SnGeSi4O12 (#5) was studied in TPSS (remark: doubtful: it includes the strain energy of another functional's geometry), where its excess enthalpy over a mechanical mixture of C2 GeSi2O6 and C2 SnSi2O6 equals 4.587 meV/atom.